According to PBE, the (110) face of anatase (titanium dioxide) (6.7 Å film) has an electron affinity of 4.3 eV. Experiment gives TiO2 (anatase, I41/amd) an electron affinity of 3.9 eV.
According to PBE+D3(BJ), the (110) face of lime (calcium oxide) (8.6 Å film) (remark: doubtful: it includes the strain energy of another functional's geometry) has a surface energy of 1.9 J/m2. Experimentally, CaO (Fm-3m) has a mean surface energy of 1.3 J/m².
At the PBE+D3 level, the (100) surface of Al5P3As2 in Imm2 (3.9 Å film) (remark: doubtful: it includes the strain energy of another functional's geometry) shows a surface energy of 0.8 J/m2.
According to r2SCAN+D3(BJ), Zn₂Sc₃GaO₈ in R3̄m has a bulk modulus of 174 GPa.